Compound, Symmetry, System, measured, Method, Result
SnMg₂SiO₆, "R3, No. 146", "gallium substitutional on silicon (GaSi), site fraction 1/4", -, LDA, theoretical largest spacing between adjacent energy levels near the Fermi level 3.300 eV; theoretical HOMO-LUMO gap 0.000 eV
rutile titanium dioxide, "P4₂/mnm, No. 136", "(100)-oriented surface, 11.5 Å thick", "TiO2 (rutile, P42/mnm): electron affinity = 3.9 eV (approximate)", LDA, electron affinity 5.7 eV
RbCs₂I₃, "I4/mmm, No. 139", "(110)-oriented surface, 11.3 Å thick", -, HSE06@PBE, E_vac − E_VBM 6.1 eV
AlAgCoTi, "P4mm, No. 99", "zirconium substitutional on titanium (ZrTi), doped at 1 in 8, biaxially strained by -3.6% in the (001) plane", -, PET-OMat-S (machine-learned potential), substitutional energy 0.3 eV
SnHfO₄, "Cmmm, No. 65", "neutral tin vacancy (VSn), biaxially strained by -0.75% in the (001) plane (tetragonal {001}), cell of 24 atoms, relative to the elemental phases", -, SevenNet-0+D3(BJ) (machine-learned potential), formation energy E_f 11.1 eV
Si₇C₅Ge₂, "P1, No. 1", -, -, PBE, DOS within ~0.4 eV of EF 0.127 states/eV per atom
Sb₂Se₂Te, "R3m, No. 160", "bromine substitutional on tellurium (BrTe), doped at 1 in 7, biaxially strained by +2% in the (0001) plane", -, MACE-MPA-0+D3(BJ) (machine-learned potential), substitutional energy -0.7 eV
Ti2N2O, Cc, -, -, MACE-MPA-0 (machine-learned potential), B0 201 GPa